harmonic transition-state theory on RPBE//rev-vdW-DF2 predicts that the reaction CH3C(CH)CHC(C)CH2* + O* → CH3C(C)CHC(C)CH2* + OH* on Ru(10-15) (remark: a much lower path may exist) has a log10 of the forward rate constant in s⁻¹ (200 °C, per site at unit coverages) of -10.0, a log10 of the forward rate constant in s⁻¹ (300 °C, per site at unit coverages) of -6.0, a log10 of the forward rate constant in s⁻¹ (400 °C, per site at unit coverages) of -3.1 and a log10 of the backward rate constant in s⁻¹ (300 °C, per site at unit coverages) of -9.4.
harmonic transition-state theory on rev-vdW-DF2 predicts that the reaction C2H6* → 2 CH3* on Si-terminated C54-TiSi2(111) (remark: this method missed its lab check on barriers) has a log10 of the forward rate constant in s⁻¹ (200 °C) of -13.6, a log10 of the forward rate constant in s⁻¹ (300 °C) of -9.1, a log10 of the forward rate constant in s⁻¹ (400 °C) of -5.9, a log10 of the backward rate constant in s⁻¹ (300 °C, per site at unit coverages) of -7.4 and a log10 of the reaction probability per collision from the gas (300 °C) of -21.2.
harmonic transition-state theory on RPBE//rev-vdW-DF2 gives the reaction Al(CH3CH(CH2)CH3)2* → Al(CH3CH(CH2)CH3)* + CH3CH(CH2)CH3* on Al-terminated θ-CuAl2(001) a log10 of the forward rate constant in s⁻¹ (200 °C) of 10.3, a log10 of the forward rate constant in s⁻¹ (300 °C) of 10.6, a log10 of the forward rate constant in s⁻¹ (400 °C) of 10.9 and a log10 of the backward rate constant in s⁻¹ (300 °C, per site at unit coverages) of 8.2.
harmonic transition-state theory on RPBE//rev-vdW-DF2 gives the reaction Ti(CH3)2(Cp)* → Ti(CH3)(Cp)* + CH3* on N/Ti-terminated TiN(100) a log10 of the forward rate constant in s⁻¹ (200 °C) of 1.4, a log10 of the forward rate constant in s⁻¹ (300 °C) of 3.5, a log10 of the forward rate constant in s⁻¹ (400 °C) of 5.0 and a log10 of the backward rate constant in s⁻¹ (300 °C, per site at unit coverages) of 5.1.
harmonic transition-state theory on optB88-vdW//rev-vdW-DF2 gives BHF₂* dissociation to BF₂* + H* at the (111) surface of molybdenum (remark: the same calculation in rev-vdW-DF2 missed its lab check on barriers; no saddle was found on the path) a log10 of the forward rate constant in s⁻¹ (200 °C) of 12.1, a log10 of the forward rate constant in s⁻¹ (300 °C) of 12.4, a log10 of the forward rate constant in s⁻¹ (400 °C) of 12.7, a log10 of the backward rate constant in s⁻¹ (300 °C, per site at unit coverages) of 10.8 and a log10 of the reaction probability per collision from the gas (300 °C) of 0.0.
harmonic transition-state theory on r²SCAN+rVV10//rev-vdW-DF2 predicts that the reaction Ni(EtCp)* → Ni* + (EtCp)* on Ni(111) (remark: the same calculation in rev-vdW-DF2 missed its lab check on barriers; the saddle has no imaginary mode on a rigid slab; DFT didn't follow the whole path) has a log10 of the forward rate constant in s⁻¹ (200 °C) of 5.8, a log10 of the forward rate constant in s⁻¹ (300 °C) of 6.9, a log10 of the forward rate constant in s⁻¹ (400 °C) of 7.7 and a log10 of the backward rate constant in s⁻¹ (300 °C, per site at unit coverages) of 9.9.
harmonic transition-state theory on RPBE//rev-vdW-DF2 gives cleavage of hydrogen from surface-bound CHNH, with HCN and H both staying adsorbed, on Al₃Ta(110) terminated by aluminum a log10 of the forward rate constant in s⁻¹ (200 °C) of -4.8, a log10 of the forward rate constant in s⁻¹ (300 °C) of -1.8, a log10 of the forward rate constant in s⁻¹ (400 °C) of 0.4 and a log10 of the backward rate constant in s⁻¹ (300 °C, per site at unit coverages) of 4.3.
harmonic transition-state theory on RPBE//rev-vdW-DF2 gives the reaction SiH3Cl* → SiH2Cl* + H* on Si-terminated Mo3Si(110) a log10 of the forward rate constant in s⁻¹ (200 °C) of 10.2, a log10 of the forward rate constant in s⁻¹ (300 °C) of 10.8, a log10 of the forward rate constant in s⁻¹ (400 °C) of 11.2 and a log10 of the reaction probability per collision from the gas (300 °C) of 0.0.
harmonic transition-state theory on optB88-vdW//rev-vdW-DF2 predicts that the decomposition of surface-bound SiClCH₃ to surface-bound CH₃ and SiCl on silicon-terminated NbSi₂(10-12) (remark: the same calculation in rev-vdW-DF2 missed its lab check on barriers; the surface itself rearranges) has a log10 of the forward rate constant in s⁻¹ (200 °C) of 2.7, a log10 of the forward rate constant in s⁻¹ (300 °C) of 4.4, a log10 of the forward rate constant in s⁻¹ (400 °C) of 5.5 and a log10 of the backward rate constant in s⁻¹ (300 °C, per site at unit coverages) of 1.2.
harmonic transition-state theory on RPBE//rev-vdW-DF2 predicts that the elementary step SiBrI₂* + * → SiI₂* + Br* on tetragonal MoSi₂(112) with Si termination (remark: the surface itself rearranges) has a log10 of the forward rate constant in s⁻¹ (200 °C) of 7.7, a log10 of the forward rate constant in s⁻¹ (300 °C) of 8.6 and a log10 of the forward rate constant in s⁻¹ (400 °C) of 9.2.
harmonic transition-state theory on rev-vdW-DF2 gives the surface reaction Ta(NH₂)(HF)F₄* → Ta(NH₂)F₄* + HF* on the N termination of ε-phase TaN(10-11) (remark: this method missed its lab check on barriers; the barrier may be far too high, as the path may not begin at the reactant's lowest pose; no saddle, as the path falls straight to the products; a reactant or product has no intact minimum) a log10 of the forward rate constant in s⁻¹ (200 °C) of 3.9, a log10 of the forward rate constant in s⁻¹ (300 °C) of 5.7 and a log10 of the forward rate constant in s⁻¹ (400 °C) of 6.9.
harmonic transition-state theory on RPBE//rev-vdW-DF2 gives the reaction Mo(N(CH3)2)2(NH3)* → Mo(N(CH3)2)(NH3)* + N(CH3)2* on Mo/N-terminated β-Mo2N(001) a log10 of the forward rate constant in s⁻¹ (200 °C) of 1.6, a log10 of the forward rate constant in s⁻¹ (300 °C) of 3.7, a log10 of the forward rate constant in s⁻¹ (400 °C) of 5.1 and a log10 of the backward rate constant in s⁻¹ (300 °C, per site at unit coverages) of 8.7.
harmonic transition-state theory on r²SCAN+rVV10//rev-vdW-DF2 predicts that C2* decomposition to 2 C* over rhodium (211) (remark: the same calculation in rev-vdW-DF2 missed its lab check on barriers; the slab's lower magnetic state isn't used) has a log10 of the forward rate constant in s⁻¹ (200 °C) of -2.7, a log10 of the forward rate constant in s⁻¹ (300 °C) of 0.1, a log10 of the forward rate constant in s⁻¹ (400 °C) of 2.0 and a log10 of the backward rate constant in s⁻¹ (300 °C, per site at unit coverages) of -6.4.
harmonic transition-state theory on optB88-vdW//rev-vdW-DF2 predicts that the elementary step Al(CH₃)Cl₂* → Al(CH₃)Cl* + Cl* at the Al/Ni-terminated (110) surface of NiAl (remark: the same calculation in rev-vdW-DF2 missed its lab check on barriers) has a log10 of the forward rate constant in s⁻¹ (200 °C) of 8.2, a log10 of the forward rate constant in s⁻¹ (300 °C) of 9.0, a log10 of the forward rate constant in s⁻¹ (400 °C) of 9.6, a log10 of the backward rate constant in s⁻¹ (300 °C, per site at unit coverages) of 11.6 and a log10 of the reaction probability per collision from the gas (300 °C) of 0.0.
harmonic transition-state theory on RPBE//rev-vdW-DF2 predicts that the reaction Ir(Cp)* → Ir(cyclo[CCHCHCHCH])* + H* on Ir(111) has a log10 of the forward rate constant in s⁻¹ (200 °C) of -5.1, a log10 of the forward rate constant in s⁻¹ (300 °C) of -2.1, a log10 of the forward rate constant in s⁻¹ (400 °C) of 0.0 and a log10 of the backward rate constant in s⁻¹ (300 °C, per site at unit coverages) of 10.4.
harmonic transition-state theory on rev-vdW-DF2 gives the elementary step NH₂* + * → NH* + H* on tetragonal WSi₂(112) with Si termination (remark: this method missed its lab check on barriers; the surface itself rearranges) a log10 of the forward rate constant in s⁻¹ (200 °C) of -4.2, a log10 of the forward rate constant in s⁻¹ (300 °C) of -1.4, a log10 of the forward rate constant in s⁻¹ (400 °C) of 0.6 and a log10 of the backward rate constant in s⁻¹ (300 °C, per site at unit coverages) of -1.6.
harmonic transition-state theory on rev-vdW-DF2 gives scission of chemisorbed Ru(CO) into adsorbed Ru and adsorbed CO on Al-terminated RuAl(100) (remark: this method missed its lab check on barriers) a log10 of the forward rate constant in s⁻¹ (200 °C) of -8.1, a log10 of the forward rate constant in s⁻¹ (300 °C) of -4.7, a log10 of the forward rate constant in s⁻¹ (400 °C) of -2.2 and a log10 of the backward rate constant in s⁻¹ (300 °C, per site at unit coverages) of 7.5.
harmonic transition-state theory on r²SCAN+rVV10//rev-vdW-DF2 predicts that the reaction ScCp2Cl* + Al(N(CH3)2)2* → ScCp2* + Al(N(CH3)2)2Cl* on Al/Sc-terminated Al3Sc(111) (remark: the same calculation in rev-vdW-DF2 missed its lab check on barriers) has a log10 of the forward rate constant in s⁻¹ (200 °C, per site at unit coverages) of 6.4, a log10 of the forward rate constant in s⁻¹ (300 °C, per site at unit coverages) of 7.3, a log10 of the forward rate constant in s⁻¹ (400 °C, per site at unit coverages) of 8.0 and a log10 of the backward rate constant in s⁻¹ (300 °C, per site at unit coverages) of 8.3.
harmonic transition-state theory on RPBE//rev-vdW-DF2 predicts that the elementary step CH₃C(CH₃)NC(CH₃)NC(CH₂)CH₂* + O* → CH₃C(CH₂)NC(CH₃)NC(CH₂)CH₂* + OH* on Cu(111) has a log10 of the forward rate constant in s⁻¹ (200 °C, per site at unit coverages) of 6.9, a log10 of the forward rate constant in s⁻¹ (300 °C, per site at unit coverages) of 7.7, a log10 of the forward rate constant in s⁻¹ (400 °C, per site at unit coverages) of 8.3 and a log10 of the backward rate constant in s⁻¹ (300 °C, per site at unit coverages) of 8.2.
harmonic transition-state theory on rev-vdW-DF2 gives the elementary step AlH₂Cl* → AlH₂* + Cl* at the Al/Ir-terminated (110) surface of IrAl (remark: this method missed its lab check on barriers; a bond is so stretched that an adsorbate may be little more than its pieces) a log10 of the forward rate constant in s⁻¹ (200 °C) of 3.3, a log10 of the forward rate constant in s⁻¹ (300 °C) of 4.9, a log10 of the forward rate constant in s⁻¹ (400 °C) of 6.0 and a log10 of the backward rate constant in s⁻¹ (300 °C, per site at unit coverages) of 11.9.
harmonic transition-state theory on r²SCAN+rVV10//rev-vdW-DF2 gives CH₂CNH* dissociation to CH₂CN* + H* on Si-terminated IrSi(011) (cell axes ordered b < a < c) (remark: the same calculation in rev-vdW-DF2 missed its lab check on barriers) a log10 of the forward rate constant in s⁻¹ (200 °C) of -2.8, a log10 of the forward rate constant in s⁻¹ (300 °C) of 0.0, a log10 of the forward rate constant in s⁻¹ (400 °C) of 1.9, a log10 of the backward rate constant in s⁻¹ (300 °C, per site at unit coverages) of 1.3 and a log10 of the reaction probability per collision from the gas (300 °C) of 0.0.
harmonic transition-state theory on r²SCAN+rVV10//rev-vdW-DF2 predicts that C6* (chain) → CCCCC* + C* on Si-terminated TaSi₂(10-12) (chain-C6: a chain of bare carbon atoms) (remark: the same calculation in rev-vdW-DF2 missed its lab check on barriers; the surface itself rearranges) has a log10 of the forward rate constant in s⁻¹ (200 °C) of -7.2, a log10 of the forward rate constant in s⁻¹ (300 °C) of -3.6, a log10 of the forward rate constant in s⁻¹ (400 °C) of -1.1 and a log10 of the backward rate constant in s⁻¹ (300 °C, per site at unit coverages) of 3.6.
harmonic transition-state theory on r²SCAN+rVV10//rev-vdW-DF2 predicts that scission of surface-bound SiF(CH₃)₂ into surface-bound SiFCH₃ and CH₃ on W(110) (remark: the same calculation in rev-vdW-DF2 missed its lab check on barriers) has a log10 of the forward rate constant in s⁻¹ (200 °C) of 7.8, a log10 of the forward rate constant in s⁻¹ (300 °C) of 8.7, a log10 of the forward rate constant in s⁻¹ (400 °C) of 9.3 and a log10 of the backward rate constant in s⁻¹ (300 °C, per site at unit coverages) of 3.4.
harmonic transition-state theory on optB88-vdW//rev-vdW-DF2 gives the reaction Ti(C2H4)F3* → TiF3* + C2H4* on Al-terminated γ-TiAl(110) (remark: the same calculation in rev-vdW-DF2 missed its lab check on barriers) a log10 of the forward rate constant in s⁻¹ (200 °C) of 4.6, a log10 of the forward rate constant in s⁻¹ (300 °C) of 6.1, a log10 of the forward rate constant in s⁻¹ (400 °C) of 7.1 and a log10 of the backward rate constant in s⁻¹ (300 °C, per site at unit coverages) of 12.7.